Q: What does PBEsol on HSE06 geometries give for O-site C neighboring interstitial Cu (C_{O}–Cu_{i}) in α-quartz silicon(IV) oxide in P3221 (charge +2, spin 1/2, about C1 symmetry, nucleus: Cu with 2 O at 1.86 to 1.89 Å and 1 C at 2.11 Å, part of the defect, 2.11 Å from the atom with the most spin) (remark: transition-metal guests' couplings missed their lab check; may be spin-contaminated; the orbital term is left out, and may be large)?
A: The ⁶³Cu anisotropic hyperfine constant b (A∥ = a + 2b) is -40.1 MHz.